Calculated properties

DFT (r2SCAN) predicts that LiAl2PN4 in I-42m has a P–N nearest-neighbor distance of 1.65 Å, an Al–N nearest-neighbor distance of 1.89 Å and a Li–N nearest-neighbor distance of 2.06 Å.
r²SCAN+U gives monoclinic Fe2CrO5 in #15 a Cr–O nearest-neighbor distance of 1.86 Å and a Fe–O nearest-neighbor distance of 1.91 Å.
DFT (r2SCAN) predicts that cubic In24Sn5 in #217 has a minimum Sn–Sn interatomic distance of 3.05 Å and a minimum In–In interatomic distance of 3.18 Å.
r²SCAN+rVV10 gives trigonal TlBiMgBr6 in #163 a Mg–Br nearest-neighbor distance of 2.68 Å, a Bi–Br nearest-neighbor distance of 2.87 Å and a Tl–Br nearest-neighbor distance of 3.26 Å.
DFT (r2SCAN) predicts that trigonal PbZn2F6 in #162 has a Zn–F nearest-neighbor distance of 2.03 Å and a Pb–F nearest-neighbor distance of 2.48 Å.
DFT (r2SCAN) predicts that MgRh4Zn2Si in P4/mmm has a Rh–Si nearest-neighbor distance of 2.53 Å, a Rh–Zn nearest-neighbor distance of 2.53 Å and a Mg–Rh nearest-neighbor distance of 2.64 Å.
DFT (r2SCAN) predicts that tetragonal CaRuO3 in #140 has a Ru–O nearest-neighbor distance of 1.97 Å and a Ca–O nearest-neighbor distance of 2.41 Å.
r²SCAN+rVV10 gives monoclinic Fr3GeS3 in #12 a Ge–S nearest-neighbor distance of 2.24 Å and a Fr–S nearest-neighbor distance of 3.51 Å.
DFT (r2SCAN) predicts that tetragonal Y2Rh3IrSi4 in #115 has a Rh–Si nearest-neighbor distance of 2.37 Å, an Ir–Si nearest-neighbor distance of 2.41 Å and an Y–Rh nearest-neighbor distance of 3.12 Å.
DFT (r2SCAN) gives Ru2MnSi in P4/mmm a Ru–Mn nearest-neighbor distance of 2.55 Å and a Ru–Si nearest-neighbor distance of 2.55 Å.
r²SCAN+rVV10 predicts that orthorhombic CsAgCu2Cl4 in #23 has a Cu–Cl nearest-neighbor distance of 2.12 Å, an Ag–Cl nearest-neighbor distance of 2.60 Å and a Cs–Cl nearest-neighbor distance of 3.44 Å.
r²SCAN+rVV10 predicts that monoclinic Ba2ThMg2Bi4 in #12 has a Mg–Bi nearest-neighbor distance of 2.89 Å, a Th–Bi nearest-neighbor distance of 3.24 Å and a Ba–Bi nearest-neighbor distance of 3.64 Å.